{"formula": "sapphire (aluminum(III) oxide)", "case": "mercury on the aluminum site, 0 charge state, S = 1/2, symmetry close to C1", "xc": "r²SCAN on HSE06 geometries", "net spin on all the Al atoms [electrons]": -0.01, "net spin on all the Hg atoms [electrons]": 0.23, "net spin on all the O atoms [electrons]": 0.78}
{"formula": "2H-aluminium nitride", "case": "gallium on the aluminum site complexed with a vacant aluminum site, Q = -1, S = 1, ~C1", "xc": "HSE06", "net spin on all the Al atoms [electrons]": 0.01, "net spin on all the Ga atoms [electrons]": 0.00, "net spin on all the N atoms [electrons]": 1.99}